Computed values

When an ordered NiGe0.5Si0.5(100) slab [P21] (9.2 Å thick) is calculated with LDA, the near-Fermi-level density of states (DOS, window half-width ≈ 0.2 eV) is 0.392 states/eV per atom.
When the (11-20) surface of Mn2NiAuSb2 [R3m] (6.4 Å film) is calculated with PBEsol, the near-Fermi-level density of states (DOS, window half-width ≈ 0.2 eV) is 0.520 states/eV per atom and the spin polarisation in the vicinity of the Fermi level is 5.59 %.
We ran PBE on a NbWMo(010) slab [Fmm2] (4.5 Å thick) and found that its near-Fermi-level density of states (DOS, window half-width ≈ 0.2 eV) is 1.034 states/eV per atom.
When a W2B(101) slab [I4/mcm] (7.2 Å thick) is calculated with PBEsol, the near-Fermi-level density of states (DOS, window half-width ≈ 0.2 eV) is 0.558 states/eV per atom.